DFT (PBEsol) predicts that Nb2ZnAl3 (P6_3/mmc) has a heat of formation of -0.33 eV atom⁻¹. DFT-LDA gives Fe6Ga (R-3m) (remark: doubtful: it includes the strain energy of another functional's geometry) a heat of formation of -0.02 eV atom⁻¹. vdW-DF-C09 gives NaLiMnI3Br (P1) (remark: doubtful: it includes the strain energy of another functional's geometry) a heat of formation of -1.23 eV atom⁻¹. r2SCAN meta-GGA predicts that Cu3Au5In (Cm) (remark: doubtful: it includes the strain energy of another functional's geometry) has a heat of formation of -0.06 eV atom⁻¹. DFT (PBEsol) gives YRhPO (P4/nmm) a heat of formation of -2.14 eV atom⁻¹. DFT (PBEsol) gives SrCuGe (P6_3/mmc) a heat of formation of -0.42 eV atom⁻¹. r2SCAN meta-GGA predicts that ScAgF4 (P21/c) (remark: doubtful: it includes the strain energy of another functional's geometry) has a heat of formation of -3.21 eV atom⁻¹. DFT (PBEsol) gives Zn4InPbSi2As8 (Amm2) a heat of formation of -0.09 eV atom⁻¹. HSE06 hybrid DFT gives Au5Cu6Zn (Immm) (remark: doubtful: it includes the strain energy of another functional's geometry) a heat of formation of -0.10 eV atom⁻¹. PET-OMat-S (machine-learned potential) predicts that CuHgInTe3 (Cm) has a heat of formation of -0.24 eV atom⁻¹. vdW-DF-cx predicts that Ti2Si (I4/mcm) (remark: doubtful: it includes the strain energy of another functional's geometry) has a heat of formation of -0.72 eV atom⁻¹. GAM gives cobalt(II) hexafluoroantimonate (P-1) (remark: doubtful: it includes the strain energy of another functional's geometry) a heat of formation of -2.29 eV atom⁻¹. DFT-LDA gives W2Mo4RuIr (Pmmm) a heat of formation of -0.01 eV atom⁻¹. r2SCAN meta-GGA gives La2Ir2RhHg (C2/m) a heat of formation of -0.57 eV atom⁻¹. r2SCAN meta-GGA predicts that Pt8AgAu (P2/m) has a heat of formation of 0.00 eV atom⁻¹. HSE06 hybrid DFT predicts that WAl (P4/nmm) (remark: doubtful: it includes the strain energy of another functional's geometry) has a heat of formation of -0.11 eV atom⁻¹.